DFT results

| compound | space group | theory | intraband plasma frequency [eV] | rms electron group velocity at EF [×10⁵ m/s] | ρ·λ [×10⁻¹⁶ Ω m²] | plasma frequency along the direction where it is lowest [eV] | largest principal value of ωp [eV] | best-axis ρλ [×10⁻¹⁶ Ω m²] |
|---|---|---|---|---|---|---|---|---|
| LaAu5Ge2 | Immm | r2SCAN meta-GGA | 4.57 | 6.94 | 17.2 | 4.35 | 4.94 | 14.8 |
| RuTa3S8 | Imm2 | r2SCAN+rVV10 | 1.18 | 1.78 | 73.3 | 0.18 | 1.85 | 30.9 |